Simulation summary

Crystal & System & Method & Remark & Result \\
\hline
amorphous 10:1:1 indium-gallium-zinc oxide & In atom (bonded to 5 O and 1 H; to 5 O without the defect; 2.17 Å from the defect) at an O vacancy holding one H (charge +1; as H on metal; the missing O was bonded to 4 In; nearest metals In at 2.2 Å, In at 2.2 Å, In at 2.3 Å, In at 2.3 Å and In at 3.4 Å) & r2SCAN & not checked against measurements; a learned potential made the glass; without the cell's charged background, about 0.2 eV higher per unit of positive charge; with the core hole its sign may differ & In 1s BE shift (initial state only) vs. mean In BE of the defect-free film 0.40 eV; ΔE$_B$(In 1s, initial state) with respect to the same site in the defect-free cell 0.31 eV \\
an extra La atom in amorphous Al2O3 & charge +3, mean over cells' lowest sites & r2SCAN & a learned potential made the glass & q$_{Bader}$(La) 2.19 e; total magnetic moment 0 μ_B \\